Computed values

We ran RPBE//rev-vdW-DF2 on boron-assisted abstraction MoOCl$_4$* + B* → MoOCl$_3$* + BCl* on Mo(110) precovered with 23.2 B per nm² (1.12 nm² of surface per periodic cell) (remark: an adsorbed state may be short-lived; the barrier may be too high, as the path starts above the reactants' lowest state; DFT didn't follow the whole path) and found that its E$_a$ relative to separately adsorbed reactants is 1.51 eV.

We ran ωB97M-V//ωB97X-D3(BJ) on the homogeneous gas reaction in which MoCl$_5$ and SiH$_2$I$_2$ swap ligands to yield MoCl$_4$I and SiH$_2$ClI (remark: not checked against measurements) and found that its ΔH‡ (298 K, doublet path, vs. separated reactants) is 61.6 kJ/mol.

We ran PBE0-D3(BJ)//ωB97X-D3(BJ) on the gas-phase dissociative electron attachment e⁻ + ZrFCl2 → ZrFCl⁻ + Cl (remark: not checked against measurements; a ground state's spin is unsure) and found that its thermodynamic threshold (T = 0 K) is 4.19 eV.

We ran ωB97X-D3(BJ) on the SnCl$_4$ + SiH$_2$Cl$_2$ → Sn(SiHCl$_2$)Cl$_3$ + HCl silylation transition state in the gas phase (on the singlet potential energy surface) and found that its breaking tin–chlorine bond distance is 2.60 Å, its Sn–Cl Mayer BO (bond being broken) is 0.58, its breaking hydrogen–silicon bond distance is 1.82 Å, its H–Si Mayer BO (bond being broken) is 0.33, its bond-forming Sn···Si distance is 2.83 Å and its Mayer bond order of the forming Sn-Si bond is 0.48.

When the band of the Hf-O stretch of OH bonded to Hf and Zn (mixed with the skeletal bend at Zn bonded to C and two O; one mode per cell) at the reacting site after the step O-H* + ZnEt2 → O-ZnEt* + C2H6 on hydroxylated monoclinic HfO2(-111), with 2.3 terminal OH and 2.3 bridging OH per nm² (1.3 nm² cell) is calculated with PBEsol (remark: such values missed their lab check in r2SCAN+rVV10; the product may have lower forms), the harm. freq. is 468 cm-1.

When an ordered monolayer of the carboxylic acid C11H5F17O2 (R-COOH → RCOO* + H*, R = 1H,1H,2H,2H-perfluorodecyl, H* on a surface anion) on (-111) face of bare monoclinic ZrO$_2$ (2.25 molecules/nm², 1 per cell) is calculated with optB88-vdW on rev-vdW-DF2 geometries (remark: not checked against measurements), the per-molecule reaction energy ΔE$_r$ (from the uncoated surface and gaseous reactant, ΔE$_r$ < 0 favorable) is -3.45 eV.

We ran r2SCAN with half a core hole on an O atom (neighbours Ga at 1.83 Å (which has 4 O), Ga at 1.93 Å (4 O), Ga at 2.02 Å (5 O); 2.38 Å from the defect) at an O vacancy (charge 0; the missing O was bonded to 4 Ga; nearest metals Ga at 1.4 Å, Ga at 2.0 Å, Ga at 2.1 Å, Ga at 2.2 Å and Ga at 3.4 Å) in Ga$_2$O$_3$ in the amorphous state (broadening of 1 eV, energy axis shifted so the ZnO peak matches experiment) (remark: such values missed their lab check; a learned potential made the glass) and found that its leading-edge position of the O K-edge XAS at σ$_{abs}$ = 0.25 Mb is 532.34 eV, its center of gravity of the O K-edge absorption from 528 to 548 eV is 539.10 eV, its O K-edge XAS peak position (1st of 3 peaks) is 534.0 eV, its energy of the 2nd of 3 maxima in the oxygen K-edge X-ray absorption spectrum is 537.9 eV and its O K-edge XAS peak energy E$_{peak}$ (3rd of 3) is 540.2 eV.

We ran r2SCAN on r2SCAN+rVV10 geometries on a surface O atom (bonded to 3 In, and to Hf of the adsorbate; 0.6 Å below the adsorbate-free surface's top heavy atom) beside the adsorbed product of the step O-H* + Hf(NEtMe)4 → O-Hf(NEtMe)3* + HNEtMe on hydroxylated bixbyite In2O3(111), with 3.4 bridging OH per nm² (coverage 0.56 per nm²) (remark: the product may have lower forms) and found that its O Bader charge (ground state) is -1.32 e and its QTAIM charge of O in the presence of the core hole, including the hole's charge is -0.83 e.